Computed values

Calculations on H as an interstitial at the interface of Pt(311) on GaN(10-10) (2.02×10¹⁴ per cm²) with DFT-r2SCAN (remark: the contact is strongly strained; the reference site may not be converged; a lone dopant may differ; an idealized interface; this method failed its lab check on Si and Ge) yield an interface segregation energy with respect to a bulk-like site in GaN of -3.39 eV, a ΔE_seg (bulk Pt → interface) of -1.70 eV and an E(solute in Pt) − E(solute in GaN) of -1.69 eV.

With DFT-r2SCAN, we obtain for SiO2/Si(111):Sb_Si, interface site, graded model (impurity sheet density 0.65×10¹⁴ cm⁻²) (remark: a nearly equal site gives another shift; an idealized interface; this method failed its lab check) a ΔE_seg (bulk Si → interface) of 0.02 eV.

With DFT-r2SCAN, we obtain for interfacial boron impurity on germanium lattice sites, NiGe(101) on Ge(111) (impurity sheet density 0.9×10¹⁴ cm⁻²) (remark: an idealized interface; this method failed its lab check) a ΔE_seg (bulk Ge → interface) of -0.38 eV and an interface segregation energy with respect to a bulk-like site in NiGe of -0.56 eV.

With DFT-r2SCAN, we obtain for substitutional Ru on the Ni site at the NiSi(100)/Si(111) interface (impurity sheet density 0.65×10¹⁴ cm⁻²) (remark: the contact is strongly strained; an idealized interface; this method failed its lab check) an interface segregation energy with respect to a bulk-like site in NiSi of -0.48 eV.

With DFT-HSE06, we obtain for Te in place of Si at the interface of TiN(001) on Si(001) (1.35×10¹⁴ per cm²) (remark: the reference site may not be converged; a lone dopant may differ; an idealized interface; the same calculation in r2SCAN failed its lab check) a ΔE_seg (bulk Si → interface) of -3.12 eV.

Calculations on Te in place of Si at the interface of Ti5Si3(10-11) on Si(001) (1.69×10¹⁴ per cm²) with DFT-r2SCAN (remark: the contact is strongly strained; a lone dopant may differ; an idealized interface; this method failed its lab check) yield a ΔE_seg (bulk Si → interface) of -1.25 eV and an interface segregation energy with respect to a bulk-like site in Ti5Si3 of -0.38 eV.

With DFT-r2SCAN, we obtain for In_Al or In_Ga at the Al0.25Ga0.75N/GaN(0001) interface (impurity sheet density 0.71×10¹⁴ cm⁻²) an interface segregation energy with respect to a bulk-like site in GaN of -0.06 eV, an interface segregation energy with respect to a bulk-like site in Al0.25Ga0.75N of 0.02 eV and a change in the band discontinuities ΔEv and ΔEc (Al0.25Ga0.75N minus GaN) of -0.03 eV.

Calculations on interfacial Sb occupying the N site at the Pt(311)/GaN(10-10) contact (impurity sheet density 2.02×10¹⁴ cm⁻²) with DFT-r2SCAN (remark: a nearly equal site gives another shift; a lone dopant may differ; an idealized interface; this method failed its lab check on Si and Ge) yield an interface segregation energy with respect to a bulk-like site in GaN of -6.40 eV and a change in n-type Schottky barrier height (doped − undoped) of -0.90 eV.